{"compound": "ZnInGaO₄", "space_group": "R3m", "system": "B-on-Ga substitution (B_Ga), ordered model, neutral, 1e20 defects/cm³", "method": "r²SCAN + T-matrix and Boltzmann transport", "remark": "this method missed its lab check; the real, disordered material conducts heat much less well", "mean phonon-defect scattering rate from the mass change alone (1.5 THz) [ns⁻¹]": 0.34, "mean phonon-defect scattering rate from the mass change alone (4 THz) [ns⁻¹]": 3.6}